| formula | space group | case | functional | remark | net spin on the atom (in its Voronoi cell) [electrons] |
|---|---|---|---|---|---|
| diamond cubic Si | Fd$\bar{3}$m, no. 227 | $\mathrm{Mg_{Si}}$ defect, charge 0, spin 1, about C3v symmetry, nucleus: Si with 4 Si at 2.34 to 2.36 Å, 3.69 Å from the atom with the most spin, mean of 3 alike | DD-PBE0 on HSE06 geometries | - | 0.026 |
| 4H-CSi | - | $\mathrm{F_{C}}$–$\mathrm{F_{i}}$ pair, 4H polytype, charge +1, spin 1/2, on the quasi-cubic site of C, about C1 symmetry, nucleus: Si with 1 F at 1.82 Å and 3 C at 1.83 to 1.86 Å, with the most spin | PBEsol on HSE06 geometries | probably depends on the cell's size | 0.113 |
| monoclinic HfO$_{2}$ | - | $\mathrm{Sn_{Hf}}$ defect, charge +1, spin 1/2, about C1 symmetry, nucleus: Hf with 7 O at 2.03 to 2.21 Å, 2.17 Å from the atom with the most spin | DD-PBE0 on HSE06 geometries | - | -0.013 |